First-principles data

We ran DFT-PBEsol on GaN (gallium nitride) (+2.4% uniaxial strain along [1-100], other dimensions held) and found that its energy relative to the unstrained cell is 6.710 meV/atom and its uniaxial stress, positive in tension is 7.918 GPa.
We ran rVV10 on ZrSnPtS<sub>6</sub> (P3m1, trigonal) (+2.25% shear strain between [11-20] and [1-100]) and found that its energy relative to the unstrained cell is 1.830 meV/atom and its shear stress is 1.189 GPa.
When rock-salt SrO (Fm-3m) (+2.25% uniaxial strain along [001], other dimensions held) is calculated with DFT-PBEsol, the energy relative to the unstrained cell is 4.313 meV/atom and the uniaxial stress, positive in tension is 3.585 GPa.
When Ti2GaN (R-3m) (+0.75% shear strain between [1-100] and [0001]) is calculated with PET-OMat-S (machine-learned potential), the energy relative to the unstrained cell is 0.216 meV/atom and the shear stress is 0.663 GPa.
When MgHgZnSe<sub>3</sub> (P3m1, trigonal) (-2% biaxial strain in the (11-20) plane) is calculated with PET-MAD-S 1.6 (machine-learned potential), the energy relative to the unstrained cell is 5.227 meV/atom and the mean in-plane stress, positive in tension is -1.620 GPa.
When YPd<sub>2</sub>Ge<sub>2</sub> (I4/mmm, tetragonal) (+0.5% uniaxial strain along [100]) is calculated with PET-OMat-S (machine-learned potential), the energy relative to the unstrained cell is 0.118 meV/atom and the uniaxial stress, positive in tension is 0.420 GPa.
We ran SCAN on Y<sub>2</sub>ScInN<sub>4</sub> (P4mm, tetragonal) (-1% biaxial strain in the (001) plane) and found that its energy relative to the unstrained cell is 2.895 meV/atom and its mean in-plane stress, positive in tension is -3.564 GPa.
We ran SG4 on cubic barium zirconate (+4.5% shear strain between [110] and [001]) and found that its energy relative to the unstrained cell is 7.863 meV/atom and its shear stress is 3.830 GPa.
We ran SevenNet-l3i5+D3(BJ) (machine-learned potential) on CaClI (C2/m, monoclinic) (-3% uniaxial strain along [001]) and found that its energy relative to the unstrained cell is 2.686 meV/atom and its uniaxial stress, positive in tension is -0.855 GPa.
We ran SevenNet-0 (machine-learned potential) on GeO<sub>2</sub> (germania) (Pna2<sub>1</sub>, orthorhombic) (-0.5% uniaxial strain along [100]) and found that its energy relative to the unstrained cell is 0.056 meV/atom and its uniaxial stress, positive in tension is -0.218 GPa.
We ran DFT-PBEsol on HgZn<sub>3</sub>STe<sub>3</sub> (P3m1, trigonal) (+0.8% biaxial strain in the (10-10) plane) and found that its energy relative to the unstrained cell is 0.860 meV/atom and its mean in-plane stress, positive in tension is 0.660 GPa.
We ran DFT-HSE06 on BaIrRhO<sub>6</sub> (P312, trigonal) (+1% uniaxial strain along [0001]) and found that its energy relative to the unstrained cell is 0.388 meV/atom and its uniaxial stress, positive in tension is 0.850 GPa.
We ran Stillinger-Weber (force field) on CdTe (cadmium telluride) (-1% biaxial strain in the (111) plane) and found that its energy relative to the unstrained cell is 1.751 meV/atom and its mean in-plane stress, positive in tension is -0.835 GPa.
When YScIn2N4 (P4/mmm) (+3.6% biaxial strain in the (001) plane) is calculated with DFT (LDA), the energy relative to the unstrained cell is 31.38 meV/atom and the mean in-plane stress, positive in tension is 10.18 GPa.
When BiGaO<sub>3</sub> (Cm, monoclinic) (+2% biaxial strain in the (001) plane, other dimensions held) is calculated with AM05, the energy relative to the unstrained cell is 7.695 meV/atom and the mean in-plane stress, positive in tension is 4.777 GPa.
When rock-salt cadmium sulphide (Fm-3m, cubic) (+0.5% uniaxial strain along [111]) is calculated with DFT-r2SCAN, the energy relative to the unstrained cell is 0.109 meV/atom and the uniaxial stress, positive in tension is 0.482 GPa.
When ScTl<sub>2</sub>InCl<sub>6</sub> (R3, rhombohedral) (-3% uniaxial strain along [1-100]) is calculated with DFT-PBEsol, the energy relative to the unstrained cell is 0.709 meV/atom and the uniaxial stress, positive in tension is -0.237 GPa.
We ran GFN1-xTB (tight binding) on Sn3Si7 (I-4m2) (+1.5% uniaxial strain along [110]) and found that its energy relative to the unstrained cell is 1.060 meV/atom and its uniaxial stress, positive in tension is 0.967 GPa.
We ran DFT-r2SCAN on AlSb (aluminum antimonide) (+1.6% biaxial strain in the (110) plane) and found that its energy relative to the unstrained cell is 5.463 meV/atom and its mean in-plane stress, positive in tension is 1.818 GPa.
When CdBe<sub>3</sub>S<sub>3</sub>Se (Pmm2, orthorhombic) (+1.5% uniaxial strain along [100]) is calculated with MACE-MPA-0 (machine-learned potential), the energy relative to the unstrained cell is 1.269 meV/atom and the uniaxial stress, positive in tension is 1.521 GPa.
We ran PET-OMat-S+D3(BJ) (machine-learned potential) on Li<sub>4</sub>CuNBrCl (Imm2, orthorhombic) (+1% biaxial strain in the (010) plane) and found that its energy relative to the unstrained cell is 1.340 meV/atom and its mean in-plane stress, positive in tension is 1.279 GPa.
When Pt<sub>5</sub>Pd (Cmmm, orthorhombic) (+4.5% shear strain between [001] and [100]) is calculated with PET-MAD-S 1.6 (machine-learned potential), the energy relative to the unstrained cell is 3.857 meV/atom and the shear stress is 2.070 GPa.
We ran r2SCAN+rVV10 on SbSeCl (C2/m, monoclinic) (+3% biaxial strain in the (100) plane, other dimensions held) and found that its energy relative to the unstrained cell is 8.379 meV/atom and its mean in-plane stress, positive in tension is 1.508 GPa.
We ran PET-MAD-S 1.6 (machine-learned potential) on Ag<sub>2</sub>ZnSiO<sub>4</sub> (Pc, monoclinic) (-0.5% uniaxial strain along [001]) and found that its energy relative to the unstrained cell is 0.067 meV/atom and its uniaxial stress, positive in tension is -0.341 GPa.